Calculated properties

initially bare TiN(100), then modified (added Cl: 5.6 per nm²), recoil ejection of TiCl from the surface, kick along the outward normal to the group TiCl as a whole, which has 5 Ti-N bonds to the surface and whose Ti lies 2.25 Å below the highest atom, 0.71 nm² cell at 0 K, one trajectory after a recoil of 8.294 eV; r2SCAN molecular dynamics; net restoring force F acting on the recoiling TiCl at 13.46 fs 3.03 eV/Å; net restoring force F acting on the recoiling TiCl at 24.62 fs 4.24 eV/Å; net restoring force F acting on the recoiling TiCl at 39.5 fs 3.78 eV/Å; net restoring force F acting on the recoiling TiCl at 59.07 fs 2.35 eV/Å; net restoring force F acting on the recoiling TiCl at 87.14 fs 1.31 eV/Å; net restoring force F acting on the recoiling TiCl at 118.01 fs 0.71 eV/Å